First-principles data

- non-crystalline In-Zn oxide of metal composition In:Zn = 1:5, Zn atom (bonded to 4 O; 2.49 Å from the defect) at interstitial H (charge -1; as a hydroxyl; nearest metals Zn at 2.5 Å, Zn at 2.5 Å, Zn at 2.5 Å, Zn at 2.6 Å and Zn at 3.1 Å): HSE06 on r2SCAN geometries (remark: such values missed their lab check; a learned potential made the glass; it may ionize in a larger cell; metals trap two of the electrons, and in HSE06 such forms are almost never as stable as charge +1) ⁶⁷Zn NMR quadrupolar coupling parameter C_Q -26.7 MHz
- monoclinic HfO$_{2}$ in P2$_{1}$/c, hafnium-site aluminum neighboring hafnium-site silicon, charge 0, spin 1/2, about C1 symmetry, nucleus: Al with 6 O at 1.86 to 2.01 Å, part of the defect, 4.95 Å from the atom with the most spin: PBEsol on HSE06 geometries (remark: a lower, rearranged state exists; the isotropic part lacks core polarization) ²⁷Al isotropic hyperfine coupling constant 0.46 MHz, b(²⁷Al) = (A$_{∥}$ − A$_{iso}$)/2 0.31 MHz
- wurtzite AlN in P63mc, Tc on Al's site, charge -1, spin 5/2, about C3v symmetry, nucleus: Al with 4 N at 1.89 Å, 5.05 Å from the atom with the most spin: PBEsol on HSE06 geometries (remark: the isotropic part lacks core polarization) ²⁷Al isotropic hyperfine coupling constant 4.14 MHz, b(²⁷Al) = (A$_{∥}$ − A$_{iso}$)/2 0.37 MHz
- PFO(a) → PO(a) + F(a) on the Pt(111) facet: r2SCAN+rVV10//rev-vdW-DF2 (remark: the same calculation in rev-vdW-DF2 missed its lab check) forward activation barrier from the adsorbed reactant 1.24 eV
- reaction CoCp(CO)2* → CoCp(CO)* + CO* on Co/Si-terminated CoSi(100) precovered with 2.6 N(CH3)2 per nm², 1.56 nm² cell: harmonic transition-state theory on optB88-vdW//rev-vdW-DF2 (remark: the same calculation in rev-vdW-DF2 missed its lab check on clean surfaces' barriers; an adsorbed state may be short-lived; no saddle, as the path falls straight to the products; may be too fast, as any rise to the separated fragments isn't counted) log10 k$_{f}$(200 °C) in s⁻¹ 10.8, log10 k$_{f}$(300 °C) in s⁻¹ 11.2, log10 k$_{f}$(400 °C) in s⁻¹ 11.6
- Mo3Si in Pm-3n, free-standing 0.87 nm diameter [110] nanowire, 28 atoms per repeat, as Mo21Si7: RPBE on rescaled r2SCAN geometries (remark: this method missed its lab check on elements' work functions) work function Φ 3.64 eV
- V_O near the Al$_{2}$O$_{3}$/InP(001) interface (In-terminated InP), 0.1 Å into the amorphous Al2O3 from interface 1, the upper cation-terminated (001) face of InP against Al2O3, total charge 0, reaction: the O vacancy + H2 → 2 H on its cations: RPBE (remark: one path at one site in one model; the products have a lower arrangement; not checked against measurements) E$_{a}$,rev 0.94 eV, energy of reaction (final minus initial state) 0.01 eV
- hexagonal GaN, gallium-site boron neighboring a nitrogen interstitial, charge +2, Cs symmetry, local vibrational mode: the 5th highest of 11, mostly of atoms other than the defect's N and B: r2SCAN meta-GGA ¹¹B→¹⁰B isotope shift of the harmonic frequency for the defect's B atom 2.3 cm⁻¹
- AlInP$_{2}$ in P$\bar{4}$m2, aluminum-site iron: DD-RSH-CAM (remark: less sure for a partly filled d or f shell; this method missed its lab check) ε(0/−) − E$_{v}$ 0.83 eV, E$_{c}$ − ε(0/−) 1.54 eV
- geminal-silanol-terminated α-quartz SiO$_{2}$(0001) (9.7 OH nm⁻²), etch step (*O)SiF3 + ClF3(g) → *OClF2 + SiF4(g) (ClF3 breaking the last Si-O back bond; once the site has reacted with 1 HF), 1.44 nm² cell: rev-vdW-DF2//r2SCAN+rVV10 (remark: r2SCAN+rVV10 missed its lab check on barriers; a lower path may exist) barrier height ΔE‡ above the adsorbed pre-reaction complex 1.24 eV, transition-state energy minus the sum of the isolated reactant energies 0.76 eV, ΔE‡_rev (adsorbed products → TS) 0.89 eV
- non-crystalline In-Ga oxide of metal composition In:Ga = 2:1, O atom (bonded to 2 In and 2 Ga at 1.97 to 2.22 Å), defect-free, quenched sample 7: r2SCAN with semicore states (remark: such values missed their lab check; a learned potential made the glass) ¹⁷O quadrupole coupling constant (C_Q) 1.93 MHz
- Si3H8 adsorbed on Ru/Si-terminated CsCl-type RuSi(110) precovered with 7.2 Cl per nm², 0.97 nm² cell: RPBE//rev-vdW-DF2 (remark: the same calculation in rev-vdW-DF2 missed its lab check on clean surfaces; the surface itself rearranges; the layer rearranges into a higher form than its reference, and a lower one may exist; it may split as it lands; an adsorbate has partly split; the clean surface was searched harder than the layer) change in adsorption energy relative to the clean surface (positive = weaker binding) 1.95 eV
- the reaction Ni(Me-amd)2(g) + H2(g) → Ni(s) + 4 HCN(g) + 4 CH4(g), Me-amd: N,N'-dimethylacetamidinate: RPBE//rev-vdW-DF2 (remark: this method missed its lab check, putting depositions too far uphill) ZPE-uncorrected reaction energy (electronic energies only) 0.71 eV, Gibbs free energy of reaction at 200 °C and 1 bar partial pressure of each gas -3.98 eV, Gibbs free energy of reaction at 300 °C and 1 bar partial pressure of each gas -4.87 eV, Gibbs free energy of reaction at 400 °C and 1 bar partial pressure of each gas -5.74 eV
- an extra F atom in amorphous TiN, mean over cells, without zero-point energy: r2SCAN meta-GGA (remark: not checked against measurements; the glass itself settled at a site, which makes this unsure; a most stable site has a host atom moved to another place, and a lower one may have been missed; a cell of the glass isn't fully settled; a learned potential made the glass) energy change per atom on dissolving from F$_{2}$ gas into the most stable site -5.08 eV
- amorphous In-Zn oxide (In:Zn = 2:1), O atom (bonded to 3 In and 1 Zn; 2.97 Å from the defect) at an O vacancy holding one H (charge -1; as H on metal; the missing O was bonded to 4 In; nearest metals In at 1.7 Å, In at 2.4 Å, In at 2.5 Å, In at 2.5 Å and Zn at 2.8 Å): HSE06 on r2SCAN geometries (remark: such values missed their lab check; a learned potential made the glass; it may ionize in a larger cell; metals trap two of the electrons, and in HSE06 such forms are almost never as stable as charge +1; includes a lasting rearrangement of the glass) ¹⁷O quadrupole coupling constant (C_Q) 1.84 MHz
- Au$_{3}$Hf in Pmmn, (001) top surface, current in that plane and perpendicular to [100], single crystal with fully diffuse surfaces, with the a axis shorter than b: r2SCAN + a Boltzmann size-effect model (remark: not checked against measurements; its bulk resistivity comes from a calculation that missed its lab check) thin-film resistivity at 295 K and 5 nm thickness 19.5 micro-ohm cm, thin-film resistivity at 295 K and 10 nm thickness 16.9 micro-ohm cm, thin-film resistivity at 295 K and 20 nm thickness 15.6 micro-ohm cm
- H-decorated B_Si near the (001) Si–Si$_{4}$O$_{5}$N$_{2}$ interface, 3.5 Å into the Si from interface 1: HSE06 hybrid DFT (remark: one site in one model; not checked against measurements) energy released on binding a free H atom, with the defect in charge state -1 both before and after 1.21 eV, binding energy relative to an isolated H atom with the Fermi level at the Si valence band maximum (positive = bound) 2.62 eV, binding energy relative to an isolated H atom with the Fermi level at Si midgap (positive = bound) 2.06 eV, BE relative to gas-phase atomic H (E$_{C}$ − E$_{F}$ = 0 in Si, positive = favorable binding) 1.50 eV
- HCOOH* dissociation into CHOH* + O* on the Ir(111) surface at an acac coverage of 1.9 nm⁻², 1.61 nm² cell, acac: acetylacetonate: RPBE//rev-vdW-DF2 (remark: any barrier to entering the layer is left out) apparent activation energy relative to the gas-phase reactant 1.14 eV
- aqueous [Ti(C6H4O2)2(OH)(H2O)]⁻, distorted octahedral, singlet, ligand bound by 4 phenolic O; ligand, in any protonation state: catecholate: B3LYP-D4/C-PCM with no outer waters shortest bond length from Ti to the ligand's phenolic O 1.933 Å, longest bond length from Ti to the ligand's phenolic O 1.990 Å, Ti–O(hydroxide) bond distance 1.871 Å, Ti–O(water) bond distance 2.175 Å
- rhombohedral TiBaO$_{3}$, barium-site calcium: r2SCAN meta-GGA shortest Ca–O bond length, q = +2 2.38 Å, off-center distance of the Ca dopant, charge state +2 0.34 Å
- ScBr$_{3}$ + GeH$_{3}$ → ScBr$_{2}$ + GeH$_{3}$Br (abstraction, gas phase): ωB97M-V//ωB97X-D3(BJ) (remark: this method missed its lab check on transition metals' reaction enthalpies) molar reaction enthalpy Δ$_{r}$H at T = 298 K 61.0 kJ/mol, molar Gibbs energy change on reaction at 100 °C and a pressure of 1 bar 62.2 kJ/mol, molar Gibbs energy change on reaction at 200 °C and a pressure of 1 bar 62.3 kJ/mol, molar Gibbs energy change on reaction at 300 °C and a pressure of 1 bar 62.3 kJ/mol, molar Gibbs energy change on reaction at 400 °C and a pressure of 1 bar 62.3 kJ/mol
- Ag_i in amorphous In$_{2}$O$_{3}$, charge +1, mean over cells: HSE06 on r2SCAN geometries (remark: not checked against measurements; a learned potential made the glass; a lower path may be missing) migration barrier over 10 Å from the lowest-energy site 1.75 eV
- an O vacancy near the interface of amorphous Al2O3 on monolayer WSe2, 4.9 Å into the amorphous Al2O3 from interface 2, at a site bonded to 3 Al: TASK (remark: one site in one model; a metastable level in HSE06; the same calculation in HSE06 missed its lab check) +1/0 transition energy above the valence-band top of single-layer WSe$_{2}$ 0.70 eV
- sapphire (Al$_{2}$O$_{3}$), aluminum-site zinc neighboring a hydrogen interstitial, net spin 1 μB at charge -1 and 0 μB at charge -2: HSE06 hybrid DFT (remark: one charge is never the lowest (negative U); the pair isn't bound at some charges) ε(−/2−) − E$_{v}$ 5.25 eV, E$_{c}$ − ε(−/2−) 2.87 eV
- amorphous In-Ga-Zn-O (In:Ga:Zn = 2:1:3), O atom (bonded to 1 In and 2 Zn; 2.81 Å from the defect) at interstitial H (charge -1; as a hydroxyl; nearest metals Zn at 2.2 Å, In at 2.4 Å, In at 2.6 Å, Zn at 2.7 Å and Zn at 2.8 Å): HSE06 on r2SCAN geometries (remark: such values missed their lab check; a learned potential made the glass; it may ionize in a larger cell; metals trap two of the electrons, and in HSE06 such forms are almost never as stable as charge +1) ¹⁷O quadrupole coupling constant (C_Q) 4.19 MHz
- CuAu-I ordered GaInAs$_{2}$, arsenic-site tellurium neighboring a gallium vacancy, In and Ga in alternate (001) planes (the real alloy is mostly random), charge -2: r2SCAN meta-GGA q$_{Bader}$(Ga) averaged over 2 atoms 4.3 Å from the defect center 0.64 e, q$_{Bader}$(In) averaged over 2 atoms 4.3 Å from the defect center 0.67 e, q$_{Bader}$(In) averaged over 2 atoms 5.0 Å from the defect center 0.68 e, q$_{Bader}$(Ga) for one atom 5.1 Å from the defect center 0.64 e
- ZnGaInO$_{4}$ in P2/m, antisite gallium on the zinc sublattice neighboring indium-site tungsten, with its cations ordered, on the In site with 6 O neighbours at a mean 2.19 Å, net spin 1 μB at charge +3 and 2 μB at charge +2: r2SCAN meta-GGA (remark: the pair isn't bound at some charges; such energies were too low in their lab check) vertical photoionisation energy for electron release from charge state +2 1.12 eV, vertical photoluminescence energy for hole capture at charge +2 0.67 eV
- oxygen in-diffusion at Ru(0001), the most weakly bound atom of an adsorbed layer of 15.7 O atoms/nm² (9 per cell), with the others left on the surface, from its most stable site up to 2.15 Å deep to that 2.15 to 4.3 Å deep: rev-vdW-DF2 + harmonic transition-state theory (remark: not checked against measurements) log₁₀(k/s⁻¹) at 200 °C -4.8, log₁₀(k/s⁻¹) at 300 °C -1.7, log₁₀(k/s⁻¹) at 400 °C 0.5
- hexagonal La$_{2}$O$_{3}$ with a bare (0001) surface, Si atom (bonded to N and 3 C) of intact adsorbed SiMe3(NMe2), coverage 0.83 per nm²: r2SCAN ΔSCF on r2SCAN+rVV10 geometries (remark: not checked against measurements; a little less sure, as it converged slowly) Si 2p3/2 binding energy minus that of Si coordinated by one N and 3 C in gas-phase N-(trimethylsilyl)dimethylamine -0.28 eV, final-state (screening) contribution to the Si 2p3/2 binding-energy shift relative to Si bonded to N and 3 C in gaseous SiMe3(NMe2) -0.96 eV
- wurtzite AlN with oxygen substituted on 6.25% of anion sites and a compensating cation-vacancy concentration of 2.08% of cation sites, (0001) film at -1% biaxial strain, Al47N45O3 cell, uniform polarization reversal through the layered hexagonal structure: DFT (PBEsol) (remark: not checked against measurements) polarisation switching barrier 441.6 meV per formula unit, energy of the switched state relative to the initial state, with the dopant sites unchanged 0.0 meV per formula unit
- amorphous Si$_{2}$N$_{2}$O surface with 1.7 NH$_{2}$/nm², 3.4 OH/nm² and 3.4 NH/nm², etch step (*N)(*O)2Si(NH2) + H2O(g) → (*O)2Si(NH2)(OH) + *NH (H2O breaking the Si-N back bond), at the Si that starts bonded to O at 1.63, O at 1.64, N at 1.71 and N at 1.72 Å, whose 1.72 Å bond breaks, 1.18 nm² cell: HSE06-D3(BJ)//r2SCAN+rVV10 (remark: one patch of a glass that a learned potential made; one site of one small amorphous model; the surface is metastable, as it has a lower form) theoretical E$_{g}$ of the thin slab before reaction, surface states included 5.19 eV, highest occupied orbital energy of the initial slab on the absolute vacuum scale -6.25 eV, slab LUMO energy vs. vacuum before the reaction step -1.06 eV
- CH$_{3}$F* → CH$_{3}$* + F* on Si-terminated ZrSi$_{2}$(021) (c < a < b): harmonic transition-state theory on r2SCAN+rVV10//rev-vdW-DF2 (remark: the same calculation in rev-vdW-DF2 missed its lab check on barriers; a structure isn't fully relaxed) log10 k$_{f}$(200 °C) in s⁻¹ 5.6, log10 k$_{f}$(300 °C) in s⁻¹ 7.0, log10 k$_{f}$(400 °C) in s⁻¹ 8.0, log10 of the reverse rate constant in s⁻¹ at 300 °C, per site at unit coverages -17.8, log₁₀ of the surface reaction probability per collision from the gas phase at 300 °C -5.0